DFT results

Cr3Sn2Se8 in C2/m, at 600 K / DFT-r2SCAN / median phonon mean free path for heat conduction: 18 nm / median phonon group velocity (heat-carrying modes): 2.0 km/s / median phonon scattering time for heat-carrying modes: 8.3 ps
LaOsSi3 in I4mm, no. 107 / DFT-r2SCAN / plasma energy ħω_p: 4.1 eV / root mean square electron velocity on the Fermi surface: 0.54 ×10⁶ m/s / electron–phonon coupling-weighted log-average phonon energy ħω_log: 20 meV / coupling-weighted RMS phonon energy: 25 meV / product λ⟨ω²⟩ of electron-phonon coupling strength and mean-square phonon energy: 330 meV² / median phonon energy weighted by α²F(ω)/ω: 19 meV
As4CaMg5 in P-3m1, no. 164 / DFT-r2SCAN / vibrational Helmholtz energy A_vib at 50 K: 35 meV per atom / vibrational Helmholtz energy A_vib at 100 K: 32 meV per atom / vibrational Helmholtz energy A_vib at 200 K: 15 meV per atom / vibrational Helmholtz energy A_vib at 298 K: -12 meV per atom / vibrational Helmholtz energy A_vib at 600 K: -137 meV per atom / vibrational Helmholtz energy A_vib at 1000 K: -363 meV per atom
Mo2RuSe4 in P-1, no. 2 / r²SCAN+SOC (remark: The undoped crystal's own electrons and holes change the coefficient by 10 μV/K or more up to 10¹⁸ per cm³ at 600 K and up to 10¹⁹ at 900 K, and the second set's often at heavier doping and lower temperature too. Those values, of which some even have their sign reversed, hang on the gap, and on giving electrons and holes the same relaxation time. r2SCAN usually makes a gap too narrow. HSE06 gives these bands a gap of 0.85 eV) / intrinsic Seebeck coefficient along the direction of highest electrical conductivity at room temperature: -204 uV/K / intrinsic Seebeck coefficient along the direction of highest electrical conductivity at 600 K: -109 uV/K / intrinsic Seebeck coefficient along the direction of highest electrical conductivity at 900 K: -85 uV/K / intrinsic thermopower along the second most conductive direction at room temperature: 40 uV/K / intrinsic thermopower along the second most conductive direction at 600 K: 17 uV/K / intrinsic thermopower along the second most conductive direction at 900 K: 3 uV/K
GaInTe4Zn in I-4, no. 82, mobile holes (h⁺) / r²SCAN+SOC / Seebeck coefficient S at T = 600 K and doping concentration 1e+18 cm⁻³: 563 uV/K / Seebeck coefficient S at T = 600 K and doping concentration 1e+19 cm⁻³: 370 uV/K / Seebeck coefficient S at T = 600 K and doping concentration 1e+20 cm⁻³: 199 uV/K / Seebeck coefficient S at T = 600 K and doping concentration 1e+21 cm⁻³: 73 uV/K
Sr2Ni(SeO3)3 in P-1 / r²SCAN+U / vibrational Helmholtz energy A_vib at 50 K: 62 meV per atom / vibrational Helmholtz energy A_vib at 100 K: 59 meV per atom / vibrational Helmholtz energy A_vib at 200 K: 47 meV per atom / vibrational Helmholtz energy A_vib at 298 K: 26 meV per atom / vibrational Helmholtz energy A_vib at 600 K: -74 meV per atom / vibrational Helmholtz energy A_vib at 1000 K: -263 meV per atom
BaGe3Mg4 in P4/mmm, no. 123 / DFT-r2SCAN / percent a-axis strain at 1% volumetric strain: 0.32 / percentage change in lattice constant c for a volume change of 1%: 0.36
AlVO4 in Cmcm, at 300 K / DFT-r2SCAN / median phonon mean free path for heat conduction: 46 nm / median phonon group velocity (heat-carrying modes): 4.2 km/s / median phonon scattering time for heat-carrying modes: 10 ps
Ba3Fe2TeO9 in P63mc / r²SCAN+U and HSE06 / static k value: 22.1
Au2BaO8Sr4 in I4/mmm, no. 139 / DFT-r2SCAN / strongest infrared line wavenumber: 534 1/cm / intensity of the strongest IR band: 3686 km/mol / total IR intensity: 7824 km/mol / wavenumber of the highest-lying longitudinal polar phonon: 625 1/cm
HgCd3Te4 in P-4m2 / r²SCAN and r²SCAN+rVV10 / maximum Pockels coefficient r_max: 10.3 pm/V / largest EO figure of merit n³r: 266 pm/V / largest electro-optic n³r normalised to the permittivity along the field: 20.4 pm/V
AlCu2InTe4 in I-42m, no. 121 / r²SCAN+rVV10 and r²SCAN / C11: 75.3 GPa / C12: 46.4 GPa / C13: 45.7 GPa / C33: 77.0 GPa / C44: 32.5 GPa / C66: 33.7 GPa
stannous oxalate (SnC2O4) in C2/c, no. 15, conduction electrons / HSE06+SOC / maximum power factor divided by relaxation time at room temperature: 12 ×10¹⁰ W/(m K² s) / maximum power factor divided by relaxation time at 600 K: 16 ×10¹⁰ W/(m K² s) / maximum power factor divided by relaxation time at 900 K: 15 ×10¹⁰ W/(m K² s)
Ni2O4Pd in Cmmm, no. 65 / r²SCAN+U and HSE06 / electronic dielectric constant: 5.61 / ionic permittivity: 4.38 / index of refraction (n): 2.37 / Δn: 0.566 / below-gap reflectance: 0.165 / clamped-ion polarisability: 10.8 Å³ per formula unit
F6MnSn2 in C2/c, no. 15 / r²SCAN+U+rVV10 / E_f: -2.54 eV atom⁻¹
perovskite samarium orthochromite, temp. 300 K / r²SCAN+U / lattice heat conductivity: 9.4 W/mK / isotope-pure lattice thermal conductivity (LTC): 9.6 W/mK / lattice thermal conductivity at a grain size of 100 nm: 4.9 W/mK / phonon thermal diffusivity: 3.4 mm²/s / heat capacity at constant volume (Cv): 2.81 MJ/(m³ K) / heat-capacity-weighted relative anharmonic linewidth (% of phonon frequency): 1.5